Simulation summary

* gas-phase dissociation TiF4(NMe3) → TiF4 + NMe3: r²SCAN-D4//ωB97X-D3(BJ) (remark: not checked against measurements) bond dissociation energy at 0 K 0.96 eV
* dissociation of adsorbed CH2C(CH2)NH into CH2C(CH2)N* and H* on Al-terminated θ-CuAl2(001): rev-vdW-DF2 (remark: the surface itself rearranges) N-H distance in the transition state (breaking bond) 1.74 Å, magnitude of the transition state's imaginary frequency (rigid slab) 876 cm-1, net Bader charge on the adsorbate in the transition state -2.42 e, zero-point correction to the forward barrier -0.22 eV
* α-quartz SiO2 [P3221], As on Si's site next to interstitial H, net spin 1 μB at charge +1 and 0 μB at charge 0, in a metastable form at charge +1: r²SCAN + one-dimensional multiphonon theory with HSE06 coupling (remark: it has rearranged away from the named sites; one charge is never the lowest (negative U); from an extrapolated curve; such values missed their lab check badly, and real capture can be far faster) direct multiphonon capture cross-section at 300 K (hole capture at charge 0) 6.1e-16 cm²
* splitting of surface-bound AlH(N(CH3)2) into surface-bound AlH and N(CH3)2 fragments on the Al-terminated (100) face of RuAl: r²SCAN+rVV10//rev-vdW-DF2 (remark: this method puts whole depositions too far uphill) reaction energy (each species adsorbed separately) 0.91 eV
* orthorhombic YAlGe [No. 63], r2SCAN structure, axes a < c < b: r²SCAN + Boltzmann transport with a constant mean free path (remark: not checked against measurements) transverse orbital magnetoresistance Δρ/ρ (averaged over three axes, with field times mean free path at 100 T nm) 1.6 %, transverse orbital magnetoresistance Δρ/ρ (averaged over three axes, with field times mean free path at 1000 T nm) 39 %, longitudinal orbital magnetoresistance Δρ/ρ (averaged over three axes, with field times mean free path at 100 T nm) 0.57 %, longitudinal orbital magnetoresistance Δρ/ρ (averaged over three axes, with field times mean free path at 1000 T nm) 15 %
* gaseous Zn(OiPr)2, name: diisopropoxozinc: ωB97M-V//ωB97X-D3(BJ) Zn 4s share of the extra electron's orbital in the relaxed anion 54 %, O 2p share of the extra electron's orbital in the relaxed anion 14 %, share of the extra electron's orbital in the relaxed anion that lies outside the free atoms' occupied shells 24 %, root-mean-square radius of the extra electron's orbital in the relaxed anion 2.0 Å
* Ru(0001), with a full layer of H in fcc hollows, Zr atom (bonded to 4 N, and to 3 Ru of the surface) of intact adsorbed Zr(NMe2)4, coverage 0.99 per nm²: r²SCAN on r²SCAN+rVV10 geometries (remark: partly dissociated, with a bond stretched by over 18%; a bond of the surface opens) Bader charge of Zr (ground state) 2.27 e, Bader charge of Zr (with the core hole, counting its charge) 2.01 e, adsorbate's gain of Bader electrons with the core hole (which overstates the charge transfer) 0.91
* Hf0.5Zr0.5O2 in the tetragonal P42/nmc phase with 6.25% titanium substitution on the cation sublattice, clamped to the polar phase's (111) plane at +2% biaxial strain, in its own lowest orientation, one quasi-random Hf15Zr15Ti2O64 cell: HSE06 on r²SCAN+rVV10 geometries (remark: not checked against measurements; the tetragonal cell is distorted, and is tetragonal only on average) highest filled level relative to the polar Pca21 film's (aligned at the anions) -0.12 eV, lowest empty level relative to the polar Pca21 film's (aligned at the anions) 0.30 eV
* single Cu adatom on monolayer h-BN, unreacted with the surface: DFT-PBEsol (remark: the same calculation in r2SCAN+rVV10 missed its lab check) binding energy against the free atom (positive if bound) 0.48 eV
* amorphous mixed oxide of indium, gallium and zinc in the atomic proportions 2:2:1, O atom (bonded to 1 Ga and 2 Zn at 1.85 to 2.01 Å), defect-free, quenched sample 2: LAK on r²SCAN geometries (remark: such values missed their lab check; a learned potential made the glass; the sign means little, as η is near 1) quadrupole coupling C_Q of ¹⁷O -4.31 MHz
* gaseous GeMe3(StBu), name: (tert-butanethiolato)trimethylgermane: r²SCAN-D4//ωB97X-D3(BJ) (remark: not checked against measurements) vertical ionization energy 7.98 eV, adiabatic ionization energy 7.77 eV
* monoclinic niobium pentafluoride (NbF5) [No. 12]: rev-vdW-DF2 (remark: has imaginary modes) highest phonon frequency, without LO-TO splitting 736 cm-1, zero-point energy 0.054 eV/atom, vibrational entropy at 298 K per mole of formula units 164.9 J/(mol K)
* orthorhombic zirconia (ZrO2) [No. 29], point defect Si_{Zr}: DFT-r2SCAN (remark: this charge state isn't settled) distance from the Si atom to its nearest neighbour, O (charge +4) 1.71 Å, displacement of the Si atom from the lattice site (charge +4) 0.71 Å, distance from the Si atom to its nearest neighbour, O (charge +2) 1.68 Å, displacement of the Si atom from the lattice site (charge +2) 0.24 Å
* short-circuited MoN(0001)/GaN(0001)/MoN(0001) capacitor with a wurtzite film and Mo-terminated electrodes, 8 cation planes thick, NiAs-type MoN strained to fit the film, single domain, at the interface that the polarization points toward: r²SCAN+rVV10 (remark: not checked against measurements; an interface reacted; the film reconstructed here) areal density of contacts from the film's N to the electrode's Mo 34.2 per nm², shortest length of contacts from the film's N to the electrode's Mo 2.10 Å, mean length of contacts from the film's N to the electrode's Mo 2.11 Å, areal density of contacts from the film's Ga to the electrode's Mo 26.6 per nm², shortest length of contacts from the film's Ga to the electrode's Mo 2.67 Å, mean length of contacts from the film's Ga to the electrode's Mo 2.83 Å
* orthorhombic CaAuAl [No. 62], r2SCAN structure, axes b < a < c: LAK + Boltzmann transport with a constant mean free path (remark: not checked against measurements) transverse orbital magnetoresistance Δρ/ρ (averaged over three axes, with field times mean free path at 100 T nm) 1.9 %, transverse orbital magnetoresistance Δρ/ρ (averaged over three axes, with field times mean free path at 1000 T nm) 45 %, longitudinal orbital magnetoresistance Δρ/ρ (averaged over three axes, with field times mean free path at 100 T nm) 0.85 %, longitudinal orbital magnetoresistance Δρ/ρ (averaged over three axes, with field times mean free path at 1000 T nm) 16 %
* an adlayer of atomic I on Al-terminated NiAl(100), 1.0 nm² cell: rev-vdW-DF2 (remark: not checked against measurements) mean formation energy per adsorbate (1.0 per nm², against I2(g)) -2.23 eV, mean formation energy per adsorbate (2.0 per nm², against I2(g)) -2.24 eV, mean formation energy per adsorbate (3.0 per nm², against I2(g)) -2.23 eV, mean formation energy per adsorbate (4.0 per nm², against I2(g)) -2.23 eV, mean formation energy per adsorbate (5.0 per nm², against I2(g)) -2.17 eV, mean formation energy per adsorbate (6.0 per nm², against I2(g)) -2.10 eV
* a-InGaZnO (In:Ga:Zn = 4:1:1) with one O atom replaced by N, Fermi level at the conduction band minimum, against ½N2 and ½O2: DFT-HSE06 (remark: a learned potential made the glass; not checked against measurements, and a related check on crystals missed) standard deviation over sites of the formation energy (charge +1) 0.36 eV, standard deviation over sites of the formation energy (charge -1) 0.24 eV
* 4H-silicon carbide [No. 186], F_{C}-Vac_{Si}, in its lowest form at each charge: DD-r²SCAN (remark: not checked against measurements) lowest principal value of the elastic dipole (positive if it expands the crystal) (charge 0) 0.8 eV, middle principal value of the elastic dipole (positive if it expands the crystal) (charge 0) 6.0 eV, highest principal value of the elastic dipole (positive if it expands the crystal) (charge 0) 8.6 eV
* clean (100)-oriented TiN surface, reaction Ru(C6H6)(chd) → Ru(chd)* + C6H6* (Ru(C6H6)(chd) = (benzene)(1,3-cyclohexadiene)ruthenium) at a full inhibitor layer of bis(dimethylamino)dimethylsilane (bound by SiMe2(NMe2)2 → SiC4H12N* + C2H6N*; 1.1 per nm²), 1.78 nm² cell: optB88-vdW//r²SCAN+rVV10 (remark: not checked against measurements; an unconfirmed saddle; its electronic state is in doubt) activation barrier (from the adsorbed state) 1.72 eV
* IrCl3(NH2) → IrCl2(NH2) + Cl (gas phase): CCSD(T)//ωB97X-D3(BJ) (remark: not checked against measurements) bond dissociation energy at 0 K 2.32 eV
* gas-phase reaction CH4 → CH3 + H: PBE0-D3(BJ) C-H distance to the leaving ligand in the reactant 1.089 Å, total Wiberg-Mayer bond order to the leaving ligand 0.96, relaxed force constant of the bond that breaks 538 N/m, Bader charge on the leaving ligand in the reactant 0.00 e, electronic dissociation energy to unrelaxed fragments 488 kJ/mol
* NH3-assisted hydrolysis of the Hf–O bond in the HfO2 cluster model Hf(OH)3-OHf(OH)3 in aqueous solution, 3 further explicit waters, etchant at 1 mol/L, hydrolysis: LC-ωPBE-D3(BJ)/SMD//B3LYP-D4 (remark: this method missed its lab check; the change with temperature is unreliable; the metal has fewer neighbors than in many solids, so may react far more easily than its film; the metal may hold too few waters; ωB97M-V's barriers on metals are below measured ones; forms with a further bridge, which can be much lower, were left out) log10 of the Eyring rate per bond in s⁻¹ (80 °C, 1 mol/L of etchant) 4.1
* bare Al(111), N atom (in C2H6N; bonded to 2 C, and to 2 Al of the surface) of the adsorbed product of the step SiMe3* → SiMe2* + Me* (earlier: SiMe3(NMe2) dissociates at its bond to NMe2), coverage 0.91 per nm²: r²SCAN ΔSCF on r²SCAN+rVV10 geometries (remark: not checked against measurements; the product may have lower forms) core-level N 1s binding-energy shift (relative to N bonded to 2 C and Si in gaseous SiMe3(NMe2), after adding the adsorbate-free surface's work function) -0.82 eV, initial-state part of the N 1s shift (relative to N bonded to 2 C and Si in gaseous SiMe3(NMe2), after adding the adsorbate-free surface's work function) 1.70 eV, final-state (screening) part of the N 1s shift (relative to N bonded to 2 C and Si in gaseous SiMe3(NMe2), after adding the adsorbate-free surface's work function) -2.52 eV
* electron-attachment-induced fragmentation of vapor-phase ZrHCl into ZrCl⁻ and neutral H: B2GP-PLYP-D3(BJ)//ωB97X-D3(BJ) (remark: not checked against measurements; spin-contaminated) thermochemical threshold energy at 0 K 2.00 eV